Computed values

NiIn<sub>2</sub> (space group Fm-3m, No. 225) | r2SCAN | electron occupation of the 3d subshell per nickel atom 8.9 | centre of gravity of the occupied Ni 3d states with respect to the Fermi energy -1.70 eV | electron occupation of the 5s subshell per indium atom 1.1 | centre of gravity of the occupied In 5s states with respect to the Fermi energy -5.73 eV | electron occupation of the 5p subshell per indium atom 2.1 | centre of gravity of the occupied In 5p states with respect to the Fermi energy -3.34 eV
C<sub>6</sub>H<sub>6</sub>F<sub>4</sub>N<sub>4</sub>O<sub>8</sub> (space group P2<sub>1</sub>/c, No. 14) | r2SCAN+rVV10 | electron occupation of the 2p subshell per nitrogen atom 2.7 | barycentre of the filled part of the N 2p band referenced to the valence band edge E<sub>v</sub> -5.80 eV | electron occupation of the 2p subshell per fluorine atom 5.3 | barycentre of the filled part of the F 2p band referenced to the valence band edge E<sub>v</sub> -4.64 eV
C10H15N5O4 (space group P21) | r2SCAN+rVV10 | electron occupation of the 2p subshell per carbon atom 2.5 | barycentre of the filled part of the C 2p band referenced to the valence band edge E<sub>v</sub> -5.95 eV | electron occupation of the 1s subshell per hydrogen atom 0.6 | barycentre of the filled part of the H 1s band referenced to the valence band edge E<sub>v</sub> -6.47 eV | electron occupation of the 2p subshell per oxygen atom 4.7 | barycentre of the filled part of the O 2p band referenced to the valence band edge E<sub>v</sub> -4.34 eV
RbAgAl<sub>2</sub>I<sub>8</sub> (space group P-3, No. 147) | r2SCAN+rVV10 | electron occupation of the 4p subshell per rubidium atom 6.0 | barycentre of the filled part of the Rb 4p band referenced to the valence band edge E<sub>v</sub> -10.51 eV | electron occupation of the 4d subshell per silver atom 9.9 | barycentre of the filled part of the Ag 4d band referenced to the valence band edge E<sub>v</sub> -2.61 eV | electron occupation of the 3p subshell per aluminum atom 1.8 | electron occupation of the 5p subshell per iodine atom 5.3
BaAg<sub>2</sub>In<sub>3</sub> (space group Cmcm, No. 63) | r2SCAN | electron occupation of the 5p subshell per indium atom 2.5 | centre of gravity of the occupied In 5p states with respect to the Fermi energy -2.69 eV
MgZr<sub>3</sub>Ti (space group C2/m, No. 12) | r2SCAN | electron occupation of the 4d subshell per zirconium atom 3.3 | centre of gravity of the occupied Zr 4d states with respect to the Fermi energy -1.34 eV | electron occupation of the 3d subshell per titanium atom 2.8 | centre of gravity of the occupied Ti 3d states with respect to the Fermi energy -1.20 eV
BaRh4Sb2O12 (space group I4/m) | r2SCAN | electron occupation of the 5p subshell per barium atom 5.9 | barycentre of the filled part of the Ba 5p band referenced to the valence band edge E<sub>v</sub> -12.79 eV | electron occupation of the 4d subshell per rhodium atom 7.3 | barycentre of the filled part of the Rh 4d band referenced to the valence band edge E<sub>v</sub> -2.50 eV | electron occupation of the 5s subshell per antimony atom 0.8 | barycentre of the filled part of the Sb 5s band referenced to the valence band edge E<sub>v</sub> -9.10 eV
Ca<sub>2</sub>Cu<sub>2</sub>Ga (space group Immm, No. 71) | r2SCAN | electron occupation of the 3d subshell per copper atom 9.8 | centre of gravity of the occupied Cu 3d states with respect to the Fermi energy -3.08 eV | electron occupation of the 4s subshell per gallium atom 1.5 | centre of gravity of the occupied Ga 4s states with respect to the Fermi energy -6.21 eV | electron occupation of the 4p subshell per gallium atom 3.4 | centre of gravity of the occupied Ga 4p states with respect to the Fermi energy -1.96 eV
BaIn2GaGe (space group Imm2) | r2SCAN | electron occupation of the 4p subshell per germanium atom 3.0 | centre of gravity of the occupied Ge 4p states with respect to the Fermi energy -3.15 eV
C<sub>20</sub>H<sub>18</sub>N<sub>4</sub> (space group P-1, No. 2) | r2SCAN+rVV10 | electron occupation of the 2p subshell per carbon atom 2.8 | barycentre of the filled part of the C 2p band referenced to the valence band edge E<sub>v</sub> -5.37 eV | electron occupation of the 1s subshell per hydrogen atom 0.7 | barycentre of the filled part of the H 1s band referenced to the valence band edge E<sub>v</sub> -6.06 eV | electron occupation of the 2p subshell per nitrogen atom 3.5 | barycentre of the filled part of the N 2p band referenced to the valence band edge E<sub>v</sub> -3.94 eV
Ag<sub>5</sub>PTe<sub>6</sub> (space group C2/m, No. 12) | r2SCAN+rVV10 | electron occupation of the 5p subshell per tellurium atom 4.4 | centre of gravity of the occupied Te 5p states with respect to the Fermi energy -3.01 eV
TaRuRhIn (space group F-43m, No. 216) | r2SCAN | electron occupation of the 5s subshell per indium atom 1.1 | centre of gravity of the occupied In 5s states with respect to the Fermi energy -7.45 eV | electron occupation of the 5p subshell per indium atom 2.3 | centre of gravity of the occupied In 5p states with respect to the Fermi energy -4.21 eV